First-principles data

V2S3 [P-1], Br_S center (site 2 of 3), site fraction 1/18
functional: PBEsol
lattice constant a: 5.635 Å
lattice constant b: 5.624 Å
lattice constant c: 6.615 Å
mean distance from the doped site to its 4 nearest neighbours: 2.633 Å
change in volume per atom: 2.128 %

PbCs2Cl2Br2 [I4/mmm]
functional: HSE06
theoretical smallest direct gap: 3.341 eV

Ag4Au5 [I4/mmm], Ga_Au center (next to 4 Ag and 8 Au), site fraction 1/15
functional: r²SCAN
remark: doubtful
substitution energy: 0.1 eV

W8Ta [I4/mmm], neutral Ta_W center (next to 8 W), calculated in a cell of 27 atoms
functional: LDA
remark: doubtful
density of states within about 0.4 eV of the Fermi level: 0.447 states/eV per atom

HgCd2O3 [Imm2], (0 1 0) surface plane, thickness t = 21.7 Å
functional: HSE06
theoretical band gap: 0.7 eV

BaYLiSe3 [P21/m]
functional: r²SCAN
bulk modulus: 43 GPa

RhIr2Fe [Pmm2]
functional: HSE06
remark: not the ground state
density of states within about 0.2 eV of the Fermi level: 0.574 states/eV per atom
spin polarisation near the Fermi level: 8.74 %
largest spin moment on one atom: 3.528 μB

CoFe3Mo [P1]
functional: r²SCAN+rVV10
remark: doubtful: it includes the strain energy of another functional's geometry
energy of mixing from MoFe4 and MoCo4 in the I4/m structure: -39.44 meV/atom

In5GaN4Sb2 [Cm]
functional: MVS
density of states within about 0.4 eV of the Fermi level: 0.100 states/eV per atom

In4Sr2Ba3 [P-3m1]
functional: HSE06
density of states within about 0.4 eV of the Fermi level: 0.633 states/eV per atom

Si5C7 [Pm], Sn_Si center (site 5 of 5), site fraction 1/20
functional: vdW-DF2
remark: doubtful: it includes the strain energy of another functional's geometry
substitution energy: 3.9 eV

Mo3S3Br [R-3], neutral S vacancy, 28-atom cell
functional: r²SCAN
mean outward shift of the defect site's first shell of neighbours: 0.041 Å
largest shift of a host atom: 0.104 Å